{"compound": "NbIr₃", "space_group": "P6₃/mmc, #194", "method": "PBEsol", "formation energy from the elements [eV/atom]": -0.63}
{"compound": "Ta₈ZrNb", "space_group": "P1̄, #2", "method": "HSE06", "formation energy from the elements [eV/atom]": 0.06}
{"compound": "Sr₄TiSnO₈", "space_group": "C2/m, #12", "method": "HSE06", "remark": "doubtful: it includes the strain energy of another functional's geometry", "formation energy from the elements [eV/atom]": -2.79}
{"compound": "KAuP₂", "space_group": "Cm, #8", "method": "r2SCAN", "formation energy from the elements [eV/atom]": -0.40}
{"compound": "Mg₃Pt₂AuGa₃", "space_group": "P6̄2m, #189", "method": "HSE06", "formation energy from the elements [eV/atom]": -0.65}
{"compound": "CaRhGe₃", "space_group": "I4mm, #107", "method": "PET-OMAD-S (machine-learned potential)", "formation energy from the elements [eV/atom]": -0.60}
{"compound": "AsTe", "space_group": "I4/mmm, #139", "method": "HSE06", "formation energy from the elements [eV/atom]": 0.14}
{"compound": "V₄Pt", "space_group": "C2/m, #12", "method": "HSE06", "formation energy from the elements [eV/atom]": -0.35}
{"compound": "SnGe₃Se₈", "space_group": "C2, #5", "method": "WC", "formation energy from the elements [eV/atom]": -0.23}
{"compound": "Mg₂IrCuN₂", "space_group": "Pmmm, #47", "method": "HSE06", "formation energy from the elements [eV/atom]": -0.11}
{"compound": "BaGd₂O₃", "space_group": "C2/m, #12", "method": "SevenNet-0 (machine-learned potential)", "formation energy from the elements [eV/atom]": -2.74}
{"compound": "Zn₄STe₃", "space_group": "Cm, #8", "method": "PBEsol", "formation energy from the elements [eV/atom]": -0.47}
{"compound": "Ni₂AuGa", "space_group": "Fm3̄m, #225", "method": "r2SCAN", "formation energy from the elements [eV/atom]": -0.13}
{"compound": "CaSeO4", "space_group": "I-4", "method": "HSE06", "formation energy from the elements [eV/atom]": -1.64, "observed": "CaSeO4 (phase not stated): formation enthalpy = -1120 kJ/mol, or -1.935 eV/atom"}
{"compound": "In₂AuAlSb₂P₂", "space_group": "P1, #1", "method": "PET-OMat-S (machine-learned potential)", "formation energy from the elements [eV/atom]": -0.11}
{"compound": "TiW₂CN₂", "space_group": "Amm2, #38", "method": "HSE06", "remark": "doubtful: it includes the strain energy of another functional's geometry", "formation energy from the elements [eV/atom]": -0.55}
{"compound": "AuPbSb", "space_group": "F-43m", "method": "RPA@r2SCAN", "formation energy from the elements [eV/atom]": 0.01}
{"compound": "Li₂InAlSe₃S", "space_group": "P1, #1", "method": "MACE-MPA-0 (machine-learned potential)", "formation energy from the elements [eV/atom]": -1.02}
{"compound": "Sr₂ScTaO₆", "space_group": "P4/mmm, #123", "method": "HSE06", "formation energy from the elements [eV/atom]": -3.28}
{"compound": "CaCuAs", "space_group": "P6₃/mmc, #194", "method": "HSE06", "remark": "doubtful: it includes the strain energy of another functional's geometry", "formation energy from the elements [eV/atom]": -0.94}
{"compound": "Sr2AgHg", "space_group": "Amm2", "method": "rVV10", "remark": "doubtful: it includes the strain energy of another functional's geometry", "formation energy from the elements [eV/atom]": -0.44}
{"compound": "CsSnCl3", "space_group": "I4/mcm", "method": "PBEsol", "formation energy from the elements [eV/atom]": -1.51}
{"compound": "CsLiH₂", "space_group": "R3m, #160", "method": "RPA@r2SCAN", "formation energy from the elements [eV/atom]": -0.11}
{"compound": "ScPt₂", "space_group": "I4/mmm, #139", "method": "BLYP", "formation energy from the elements [eV/atom]": -1.04}